{"formula": "ZrMnTe4", "sg": "P-3m1", "case": "using the TiMnTe4 cell parameters", "xc": "r²SCAN+rVV10", "density of states within about 0.2 eV of the Fermi energy [states/eV per atom]": 0.422, "spin polarisation near the Fermi level [%]": 51.39, "maximum atom-resolved spin moment [Bohr magnetons]": 3.533}
{"formula": "NbMn2Ga", "sg": "Fm-3m", "case": "non-spin-polarized", "xc": "r²SCAN", "V/N [A^3/atom]": 13}
{"formula": "Ca3Mo2O7", "sg": "I4/mmm", "xc": "r²SCAN", "crystal density [g/cm³]": 4.659, "average nearest-neighbor distance [Å]": 2.072, "lattice parameter a [Å]": 3.924, "unit-cell edge length c [Å]": 19.63, "average of the 6 shortest interatomic distances from the Mo site [Å]": 1.968}
{"formula": "Ta11Cr", "sg": "Cmmm", "case": "at 8 GPa", "xc": "r²SCAN", "density of states within about 0.4 eV of the Fermi energy [states/eV per atom]": 1.153}
{"formula": "Ag3Ga2BiSe6", "sg": "C2/m", "xc": "HSE06", "remark": "doubtful", "calculated minimum direct energy gap [eV]": 0.877}
{"formula": "GeSc4Se7", "sg": "P-3m1", "case": "+2.25% uniaxial deformation along [11-20]", "xc": "LDA", "calculated Eg [eV]": 0.7}
{"formula": "Eu2AgAuAs2", "sg": "P-6m2", "case": "+3% uniaxial deformation along [1-100]", "xc": "HSE06", "density of states within about 0.2 eV of the Fermi energy [states/eV per atom]": 0.021, "spin polarisation near the Fermi level [%]": 52.69, "maximum atom-resolved spin moment [Bohr magnetons]": 6.709}
{"formula": "RuMo4Ni", "sg": "P3m1", "case": "at 2.5 GPa", "xc": "SOGGA", "density of states within about 0.2 eV of the Fermi energy [states/eV per atom]": 0.939}
{"formula": "Mo", "sg": "Fm-3m", "xc": "PBEsol", "crystal density [g/cm³]": 10.25, "average nearest-neighbor distance [Å]": 2.802, "lattice parameter a [Å]": 3.962, "average of the 12 shortest interatomic distances from the Mo site [Å]": 2.802, "experiment": "Mo (Im-3m): density 10220 kg/m³ (>99% pure)"}
{"formula": "Au3Cu2", "sg": "P-3m1", "xc": "PBEsol+D3(BJ)", "V/N [A^3/atom]": 15}
{"formula": "Rb2TeO2F4", "sg": "I4/m", "xc": "r²SCAN", "remark": "doubtful", "hole effective mass (harmonic mean over directions) [m_0]": 6.016}
{"formula": "SnZnSSe", "sg": "P3m1", "xc": "r²SCAN+rVV10", "hole effective mass (harmonic mean over directions) [m_0]": 0.410}
{"formula": "PbMgZnSe3", "sg": "P3m1", "xc": "TASK", "calculated Eg [eV]": 2.3}
{"formula": "ordered Mo0.25W0.75Te2", "sg": "Cc", "xc": "r²SCAN+D3(BJ)", "formation energy [eV per atom]": -0.2}
{"formula": "Ca2MgAu2", "sg": "Immm", "xc": "PET-OMat-S (machine-learned potential)", "K0 [GPa]": 50}
{"formula": "VHf3S4Te4", "sg": "P3m1", "xc": "TPSS", "calculated Eg [eV]": 0.0}
{"formula": "TiCo4Ge3", "sg": "I4/mmm", "case": "+2.4% biaxial strain in the (001) plane, other dimensions held", "xc": "PBEsol", "net magnetization [μB/atom]": 0.4}
{"formula": "rhombohedral Lu6MoO12", "xc": "r²SCAN", "calculated Eg [eV]": 2.2}
{"formula": "ordered VPdGe0.5Si0.5", "sg": "Pmc21", "xc": "PET-OMat-S (machine-learned potential)", "formation energy [eV per atom]": -0.4}
{"formula": "Tl2PbBr4", "sg": "C2/m", "xc": "GLLB-SC", "calculated Eg [eV]": 4.0}
{"formula": "Pd5Zn3", "sg": "Cmmm", "case": "+3% biaxial strain in the (010) plane", "xc": "LAK", "calculated Eg [eV]": 0.0}
{"formula": "Fe2P2O7", "sg": "P21/c", "xc": "PBEsol", "net magnetization [μB/atom]": 0.7}
{"formula": "Ru2Mn", "sg": "P-3m1", "xc": "PBEsol", "remark": "not the ground state; doubtful", "density of states within about 0.2 eV of the Fermi energy [states/eV per atom]": 1.381, "magnetocrystalline anisotropy energy E_MCA (positive favors an easy axis) [meV per atom]": 0.061}
{"formula": "Cu2ZnSiSSe3", "sg": "Cm", "xc": "PBEsol", "CBM effective mass [m_0]": 0.10}
{"formula": "VPdAu", "sg": "Pmmm", "case": "+2% uniaxial deformation along [001]", "xc": "r²SCAN", "calculated Eg [eV]": 0.0}
{"formula": "Ba2SrInO", "sg": "P4/mmm", "xc": "r²SCAN", "formation energy [eV per atom]": -1.4}
{"formula": "Sn3SeTe2", "sg": "P-3m1", "xc": "PBEsol", "lowest zone-centre optic mode frequency (negative when imaginary) [cm^-1]": 27.81}
{"formula": "CdGeP2", "sg": "Amm2", "xc": "PBEsol", "crystal density [g/cm³]": 4.526, "average nearest-neighbor distance [Å]": 2.375, "lattice parameter a [Å]": 8.016, "lattice parameter b [Å]": 7.951, "unit-cell edge length c [Å]": 11.38, "experiment": "CdGeP2 (chalcopyrite, I-42d): density 4.48 g/cm³"}
{"formula": "Pu4SeS3", "sg": "Pm-3m", "case": "+0.8% biaxial strain in the (001) plane", "xc": "HSEsol", "maximum atom-resolved spin moment [Bohr magnetons]": 5.130}
{"formula": "RhAgP2O8", "sg": "C2/m", "case": "+3% biaxial (001) strain at constant perpendicular cell length", "xc": "MS-PBEl", "density of states within about 0.4 eV of the Fermi energy [states/eV per atom]": 0.446, "spin polarisation near the Fermi level [%]": -18.05, "maximum atom-resolved spin moment [Bohr magnetons]": 0.431}
{"formula": "PbMgSnS3", "sg": "P3m1", "xc": "PET-OMAD-S (machine-learned potential)", "K0 [GPa]": 62}
{"formula": "La3In3ZrTe8", "sg": "R-3m", "case": "using the Y3In3ZrTe8 cell parameters", "xc": "PBEsol", "elastic stiffness c33 [GPa]": 65.61, "elastic stiffness c44 [GPa]": 35.81, "νH": 0.223, "polycrystalline longitudinal sound velocity [km/s]": 3.199, "aggregate shear-wave velocity VS [km/s]": 1.911, "Debye temperature from elastic constants [K]": 196.9}